Simulation summary

When BiSSbTe2 [R3m] is calculated with MACE-MPA-0+D3(BJ) (machine-learned potential), the E_form is -0.28 eV/atom.

We ran SevenNet-l3i5 (machine-learned potential) on a two-dimensional crystal of S4Se3Sn4Te and found that its E_form is -0.32 eV/atom.

We ran PBE on ordered In0.5Ga0.5Sb [P3m1] and found that its E_form is -0.11 eV/atom.

Experiment gives YI3 (R-3) a formation enthalpy of -598 kJ/mol (298 K). We ran PBE+D3(BJ) on YI3 [R-3] and found that its E_form is -1.76 eV/atom.

When Cs2F6Sn [P-3m1] is calculated with PBEsol, the E_form is -2.79 eV/atom.

Measurements on SbBr3 (orthorhombic) find a formation enthalpy of -259.4 kJ/mol (298 K). When SbBr3 [C2/m] is calculated with LDA, the E_form is -0.99 eV/atom.

When ordered In0.5Ga0.5Se [R3m] is calculated with revPBE+D3(BJ), the E_form is -0.49 eV/atom.

We ran PBE+D3(BJ) on a two-dimensional crystal of MoSe2 [P2_1/m] (1-layer-thick film) and found that its E_form is -0.45 eV/atom.